Crystal  Space group  Theory  Result
Sc2FeRu2Rh3B2  Pbam  r2SCAN  mean Bader charge (Sc) 1.62 e; mean Bader charge (Fe) 0.49 e; mean Bader charge (Ru) -0.64 e; mean Bader charge (Rh) -0.69 e; mean Bader charge (B) -0.20 e
SrNiSb  P6_3/mmc, no. 194  r2SCAN+rVV10  mean Bader charge (Sr) 1.40 e; mean Bader charge (Ni) -0.49 e; mean Bader charge (Sb) -0.91 e
CaScMg2  P4/mmm, no. 123  r2SCAN  mean Bader charge (Ca) 1.20 e; mean Bader charge (Sc) 0.77 e; mean Bader charge (Mg) -0.99 e
Sc4Cu3Ag  Pmmm, no. 47  r2SCAN  mean Bader charge (Sc) 1.51 e; mean Bader charge (Cu) -1.50 e; mean Bader charge (Ag) -1.54 e
Na4U3TiN8  C2, no. 5  r2SCAN  mean Bader charge (Na) 0.84 e; mean Bader charge (U) 2.39 e; mean Bader charge (Ti) 2.04 e; mean Bader charge (N) -1.57 e
Sc4BiSb2  I-42d, no. 122  r2SCAN  mean Bader charge (Sc) 1.39 e; mean Bader charge (Bi) -1.75 e; mean Bader charge (Sb) -1.90 e
C6H4N3NaO3S  P2_1/c, no. 14  r2SCAN+rVV10  mean Bader charge (Na) 0.90 e; mean Bader charge (C) 0.02 e; mean Bader charge (O) -1.44 e; mean Bader charge (N) -0.16 e; mean Bader charge (H) 0.10 e; mean Bader charge (S) 3.39 e
Sc2PdS  Cmcm, no. 63  r2SCAN  mean Bader charge (Sc) 1.62 e; mean Bader charge (Pd) -1.64 e; mean Bader charge (S) -1.60 e
MoFe4Ir  F-43m  r2SCAN  mean Bader charge (Mo) 0.71 e; mean Bader charge (Fe) 0.08 e; mean Bader charge (Ir) -1.04 e
Sc3IrPd2  P4/mmm  r2SCAN  mean Bader charge (Sc) 1.61 e; mean Bader charge (Ir) -1.83 e; mean Bader charge (Pd) -1.50 e
C16H12O5S  P-1, no. 2  r2SCAN+rVV10  mean Bader charge (C) 0.15 e; mean Bader charge (H) 0.09 e; mean Bader charge (O) -1.23 e; mean Bader charge (S) 2.70 e
Ba2AgAu6Sn  C2/m  r2SCAN  mean Bader charge (Ba) 1.42 e; mean Bader charge (Ag) 0.01 e; mean Bader charge (Au) -0.55 e; mean Bader charge (Sn) 0.43 e